{"compound": "Ca3PbSe4", "space_group": "P4/mmm", "method": "PBEsol", "me* [m₀]": 0.15}
{"compound": "HfTaNb2S8", "space_group": "C2/m", "system": "+2% biaxial strain parallel to (100)", "method": "r²SCAN+D3(BJ)", "volume per atom [Å³ per atom]": 20.6}
{"compound": "Sr2UNiO6", "space_group": "Fm-3m", "method": "TASK", "highest spin moment of any atom [Bohr magnetons]": 1.607}
{"compound": "rhombohedral aluminum carbide", "system": "+2.4% shear deformation between [1-100] and [11-20]", "method": "r2SCAN", "direction-averaged hole mass mh (harmonic mean) [m₀]": 0.736, "E_strain [meV per atom]": 2.361, "shearing stress (τ) [GPa]": 2.782}
{"compound": "Ag5Ni3", "space_group": "P2/m", "method": "r²SCAN+rVV10", "volume per atom [Å³ per atom]": 14.4}
{"compound": "C10Br8", "space_group": "P2_1/c", "method": "DD-r²SCANH", "computed minimum direct band gap [eV]": 3.713}
{"compound": "Ga3BP4", "space_group": "I-42m", "method": "MACE-MPA-0 (machine-learned potential)", "volume per atom [Å³ per atom]": 18.2}
{"compound": "Pt3AgRh4", "space_group": "P2/m", "method": "PBEsol", "average nearest-neighbor distance at the 12-coordinate Rh site [Å]": 2.718}